Computed values

When a (110)-oriented surface of Pd$_5$Ti$_3$ (space group P4/mmm, tetragonal) (t$_{film}$ = 9.3 Å) is calculated with DFT (PBE), the density of states within about 0.2 eV of the Fermi level is 0.865 states/eV per atom. When GaInAsSb (space group P3m1, trigonal) is calculated with DFT (PBEsol) (remark: doubtful: it includes the strain energy of another functional's geometry), the energy of mixing from Ga2AsSb and In2AsSb in the P3m1 structure is 61.61 meV/atom. We ran RPBE on a (100)-oriented surface of Ag$_2$KSbTe$_4$ (space group I$\bar{4}$2m, tetragonal) (t$_{film}$ = 14.6 Å) (remark: doubtful: it includes the strain energy of another functional's geometry) and found that its surface energy is 0.0 J/m². We ran r²SCAN+D3(BJ) on an atomically thin sheet of 2H-PbI$_2$ (space group P$\bar{3}$m1, trigonal) (1 ML) and found that its electron affinity is 3.7 eV.